compound  symmetry  system  experiment  method  remark  result
Al4GaMn5  P4/mmm  -  -  WC  -  electronic DOS in a window of about ±0.2 eV centered on the Fermi energy 1.146 states/eV per atom; spin polarization near E_F -52.96 %; maximum local spin moment 2.194 μ_B
Sb2STe2  Imm2  on the lattice of In2STe2  -  r2SCAN meta-GGA  -  electronic DOS in a window of about ±0.2 eV centered on the Fermi energy 0.310 states/eV per atom
SnHf3Si  Cmmm  -  -  DFT (PBEsol)  doubtful  electronic DOS in a window of about ±0.2 eV centered on the Fermi energy 0.717 states/eV per atom
RhFe4Cr  F-43m  +1.5% biaxial strain in the (001) plane  -  DFT (PBEsol)  doubtful  electronic DOS in a window of about ±0.2 eV centered on the Fermi energy 0.839 states/eV per atom; spin polarization near E_F 15.12 %; maximum local spin moment 2.302 μ_B; magnetocrystalline anisotropy per atom (positive favours an easy axis over an easy plane) -0.020 meV per atom; magnetocrystalline anisotropy energy density (positive for an easy axis) -0.274 MJ/m³; orbital moment of the most magnetic element 0.009 μ_B
Ti4MoIr3  I4/mmm  -  -  rev-vdW-DF2  -  electronic DOS in a window of about ±0.2 eV centered on the Fermi energy 0.566 states/eV per atom
Pd4Mo  I4/m  +1% biaxial strain in the (001) plane  -  DFT (PBEsol)  -  electronic DOS in a window of about ±0.2 eV centered on the Fermi energy 0.807 states/eV per atom; strain energy 2.230 meV per atom; mean in-plane normal stress in the tension-positive convention 2.510 GPa
Ni2Pt5Co2Pd  P2/m  -  -  DFT (PBEsol)  -  electronic DOS in a window of about ±0.2 eV centered on the Fermi energy 1.181 states/eV per atom; spin polarization near E_F -46.94 %; Hill-averaged shear modulus G_H 104.0 GPa; polycrystalline Young's modulus (Hill) 274.1 GPa; maximum local spin moment 1.927 μ_B; ν (Hill average) 0.318
CuV3Hf2  R-3m  -  -  DFT-LDA  -  electronic DOS in a window of about ±0.2 eV centered on the Fermi energy 1.119 states/eV per atom
Heusler MnCo2Si  Fm-3m  +1.6% biaxial strain in the (001) plane, other dimensions held  unstrained MnCo2Si (L21, Fm-3m): ordered moment 3.6 μB (for Mn)  SCAN  -  electronic DOS in a window of about ±0.2 eV centered on the Fermi energy 0.291 states/eV per atom; average v_F 5.442 10⁵ m/s; spin polarization near E_F 98.40 %; maximum local spin moment 3.158 μ_B
ZrWCSi  R3m  -  -  SOGGA11  -  electronic DOS in a window of about ±0.2 eV centered on the Fermi energy 0.316 states/eV per atom; average v_F 3.175 10⁵ m/s
Mn4C2PSe  P-6m2  -  -  DFT-LDA  -  electronic DOS in a window of about ±0.2 eV centered on the Fermi energy 0.564 states/eV per atom; spin polarization near E_F -9.54 %; maximum local spin moment 2.695 μ_B
Ti5C2N3  Immm  +1.5% biaxial strain in the (001) plane  -  DFT (PBEsol)  -  electronic DOS in a window of about ±0.2 eV centered on the Fermi energy 0.351 states/eV per atom; strain energy 8.120 meV per atom; mean in-plane normal stress in the tension-positive convention 8.981 GPa
MgZn3Se2Te2  Cmmm  -  -  r2SCAN meta-GGA  -  electronic DOS in a window of about ±0.2 eV centered on the Fermi energy 0.258 states/eV per atom
Sc3S  Cmcm  +1.5% uniaxial strain along [010]  -  DFT (PBEsol)  -  electronic DOS in a window of about ±0.2 eV centered on the Fermi energy 0.937 states/eV per atom; strain energy 0.931 meV per atom; longitudinal stress in uniaxial tension (+) or compression (−) 1.220 GPa
WNbV2C3  R3m  -  -  r2SCAN meta-GGA  -  electronic DOS in a window of about ±0.2 eV centered on the Fermi energy 0.508 states/eV per atom
MoV2CrN4  P-3m1  +2% biaxial strain in the (0001) plane, other dimensions held  -  r2SCAN meta-GGA  -  electronic DOS in a window of about ±0.2 eV centered on the Fermi energy 0.379 states/eV per atom; strain energy 16.95 meV per atom; mean in-plane normal stress in the tension-positive convention 15.09 GPa
Cd2Sn2Se3Te  Amm2  -  -  HSE06 hybrid DFT  -  electronic DOS in a window of about ±0.2 eV centered on the Fermi energy 0.142 states/eV per atom
Rh2BaS6  P-31m  -  -  BLYP  -  electronic DOS in a window of about ±0.2 eV centered on the Fermi energy 0.497 states/eV per atom
Pt2TiS2Se4  P3m1  at 1.5 GPa  -  GFN1-xTB (tight binding)  doubtful: it relaxed to a cell whose proportions differ from the given one's by over 8%  electronic DOS in a window of about ±0.2 eV centered on the Fermi energy 1.181 states/eV per atom
CrWO3  R-3c  -  -  r2SCAN meta-GGA  -  electronic DOS in a window of about ±0.2 eV centered on the Fermi energy 0.552 states/eV per atom; spin polarization near E_F 15.38 %; maximum local spin moment 4.084 μ_B
PtFe2B2  P4/mbm  on the lattice of Fe2NiB2  -  r2SCAN meta-GGA  -  electronic DOS in a window of about ±0.2 eV centered on the Fermi energy 0.437 states/eV per atom; spin polarization near E_F -20.69 %; maximum local spin moment 2.154 μ_B
L12 AlPt3  -  +2% biaxial strain in the (111) plane  -  AM05  -  electronic DOS in a window of about ±0.2 eV centered on the Fermi energy 0.698 states/eV per atom; average v_F 3.820 10⁵ m/s
RuGe  C2/m  -2% uniaxial strain along [001]  -  DFT (PBEsol)  -  electronic DOS in a window of about ±0.2 eV centered on the Fermi energy 0.692 states/eV per atom
Zr4W  I4/m  on the lattice of Ta4W  -  DFT (PBEsol)  -  electronic DOS in a window of about ±0.2 eV centered on the Fermi energy 1.114 states/eV per atom
AgPt5P  P4/mmm  -  -  MS1  -  electronic DOS in a window of about ±0.2 eV centered on the Fermi energy 0.756 states/eV per atom
Ni3CoZr2Ge3  Amm2  +2% biaxial strain in the (001) plane  -  AM05  -  electronic DOS in a window of about ±0.2 eV centered on the Fermi energy 0.756 states/eV per atom
Cu3Sr  R-3m  -  -  v2-sregTM  -  electronic DOS in a window of about ±0.2 eV centered on the Fermi energy 0.390 states/eV per atom; average v_F 6.332 10⁵ m/s
NiHfGe2  Pmn21  -1.5% biaxial strain in the (100) plane  -  r2SCAN meta-GGA  -  electronic DOS in a window of about ±0.2 eV centered on the Fermi energy 0.378 states/eV per atom; strain energy 4.512 meV per atom; mean in-plane normal stress in the tension-positive convention -3.052 GPa
Ir3Ag3Co2  Amm2  -  -  DFT-LDA  -  electronic DOS in a window of about ±0.2 eV centered on the Fermi energy 1.291 states/eV per atom; spin polarization near E_F -15.85 %; maximum local spin moment 0.966 μ_B
Ni2PtMnW2  P4mm  -  -  r2SCAN meta-GGA  not the ground state  electronic DOS in a window of about ±0.2 eV centered on the Fermi energy 0.560 states/eV per atom; spin polarization near E_F 1.96 %; Hill-averaged shear modulus G_H 89.59 GPa; polycrystalline Young's modulus (Hill) 238.9 GPa; stiffness matrix element C11 455.6 GPa; stiffness matrix element C12 113.9 GPa
Pd2Se3  R-3m  at 1 GPa  -  optB88-vdW  -  electronic DOS in a window of about ±0.2 eV centered on the Fermi energy 0.538 states/eV per atom
Cu6CaAs2  P4/mmm  -  -  HSE06 hybrid DFT  -  electronic DOS in a window of about ±0.2 eV centered on the Fermi energy 0.206 states/eV per atom